Calculated properties

compound	space group	case	functional	remark	result
Ir₂Sm₅(100) surface	C2/c, #15	Sm termination above Ir	DFT-r2SCAN	-	vertical relaxation of surface samarium (negative towards the centre of the slab) -0.17 Å
ternary skutterudite Ge₃Ir₂S₃	R3̄, #148	missing S atom, Wyckoff position 18f (0.03, 0.19, 0.83), at the chemical potential limit most favorable to the defect	r2SCAN with HSE06 band edges	further charges may be stable	E_form (EF at midgap) 2.48 eV
calcium carbide (CaC₂)	I4/mmm, #139	(310) face, CaC₂ termination above CaC₂, from the bulk band edges	DFT-r2SCAN	-	IP 5.36 eV
C₄H₁₆I₄N₂O₂Pb(001) surface	P2₁/c, #14	H termination above HI, from the bulk band edges	r2SCAN+rVV10	-	conduction band minimum below the vacuum level 3.18 eV
CsSm(CO3)2	C2/c	Cs vacancy	r2SCAN with HSE06 band edges	further charges may be stable	zero-phonon line for electron capture in charge state 0 4.53 eV; relaxation energy for electron capture in charge state 0 1.56 eV; mean phonon energy ħω for electron capture at q = 0 83 meV; classical activation energy for non-radiative electron capture by a centre of charge 0 1.41 eV; Eem (radiative e⁻ capture, initial charge 0) 2.97 eV; emission linewidth at room temperature for electron capture by the 0 charge state 0.88 eV
HgCdTe2	Cm	Te vacancy, site 2a at 0.44 0 0.81	DD-RSH-CAM	further charges may be stable	(2+/0) CTL above the VBM 0.64 eV; (2+/0) CTL below the CBM 0.33 eV
Nb₂PS₁₀(021) surface	P2₁2₁2, #18	P termination above S, S and 8 S, from the bulk band edges	r2SCAN+rVV10	-	conduction band minimum below the vacuum level 3.92 eV
MnTaGe	P6̄2m, #189	neutral missing Ta atom, in the tantalum-rich limit	DFT-r2SCAN	-	formation enthalpy 2.05 eV